DFT results

Crystal	Space group	System	Theory	Remark	Result
ilmenite-type ZnSiO$_3$	-	$\mathrm{Ti_{Si}}$ center, 1 in every 8 substituted	r2SCAN0	-	calculated widest gap near the Fermi level 6.292 eV; calculated gap between filled and empty levels 6.292 eV
(010) AgCu$_5$ surface	No. 38	6.6-Å-thick slab	MACE-MPA-0 (machine-learned potential)	-	surface energy 1.2 J/m²
PdNi$_3$	No. 166	-	hybrid DFT (HSE06)	-	density of states within about 0.2 eV of the Fermi level 0.342 states/eV per atom; spin polarisation near the Fermi level -28.79 %; largest spin moment on one atom 1.078 μB
(001) GeSiO$_4$ surface	No. 113	5.6-Å-thick slab	r2SCAN+D3(BJ)	doubtful: it includes the strain energy of another functional's geometry	surface energy 1.4 J/m²